DFT results

Task: estimate the r2SCAN result for ordered Mg0.5Zn0.5 [Pm-3m, cubic].
Answer: ε1 at 633 nm -28 and ε″(633 nm) 7.2

Task: estimate the r2SCAN result for W2RuIr [Pmma, orthorhombic].
Answer: ε1 at 633 nm 2.2 and ε″(633 nm) 28

Task: estimate the r2SCAN result for Ca3Pd9B2As [P-3m1, trigonal].
Answer: 4d-projected electron count per Pd site in the occupied bands 9.4, centroid of the occupied Pd 4d PDOS (EF = 0) -3.21 eV, 2p-projected electron count per B site in the occupied bands 2.5, centroid of the occupied B 2p PDOS (EF = 0) -4.49 eV, 4s-projected electron count per As site in the occupied bands 1.6 and centroid of the occupied As 4s PDOS (EF = 0) -11.94 eV

Q: What does r2SCAN give for Na2Cu2B12O21 [C2/c, monoclinic]?
A: The Pugh ratio (K/G) is 1.28, the longitudinal elastic wave velocity (vl) is 5.02 km s⁻¹, the transverse elastic wave velocity vt is 3.11 km s⁻¹, the Debye sound velocity vD is 3.43 km s⁻¹, the Debye temperature θD is 465 K and the minimum lattice thermal conductivity is 1.3 W m-1 K-1.

Q: What does r2SCAN give for Sr2RhAu [Amm2, orthorhombic]?
A: The distance between the nearest rhodium and gold atoms is 2.71 Å, the distance between the nearest strontium and rhodium atoms is 3.19 Å and the distance between the nearest strontium and gold atoms is 3.20 Å.

Q: What does r2SCAN give for Mg2Pd3Ag [Cmmm, orthorhombic]?
A: The average volume per atom is 15.8 Å3/atom.

Task: estimate the r2SCAN+rVV10 shifted to the HSE06 gap result for MgGa2Te4 [R-3m].
Answer: static refractive index n(0) 2.94, optical permittivity ε_opt 8.62, real refractive index (589 nm) 3.23, birefringence in the long-wavelength limit 0.190, optical birefringence at 589 nm 0.488 and direct absorption edge (α = 1 μm⁻¹) 1.28 eV

Q: What does r2SCAN give for Sn-119 Moessbauer spectrometry of Y8InSn5 [I-4, tetragonal]?
A: The average isomer shift relative to CaSnO3 or SnO2 is 1.83 mm/s.